formula, case, method, remark, result
amorphous InGaZnO₄ bearing 6.9 OH groups per square nanometer, "C atom (bonded to 2 O, and to O of the surface) of intact adsorbed CO2, surface coverage 0.86 nm⁻²", r²SCAN ΔSCF on r²SCAN+rVV10 geometries, "its lab check passed, but had no case like this; one small patch, and a learned potential made the glass; the surface is metastable, as it has a lower form; at best metastable, as a reacted form is lower; a bond of the surface opens", C 1s XPS peak position on a binding-energy scale zeroed at the adsorbate-free surface's vacuum level and calibrated with one measured line 294.23 eV
HNMe2 adsorbed on α-cristobalite SiO2(101) with 4.9 single silanols per nm², molecularly adsorbed at 0.61 per nm², r²SCAN+rVV10, -, net atoms-in-molecules (Bader) charge on the adsorbate 0.12 e; adsorption-induced vacuum level shift -0.48 eV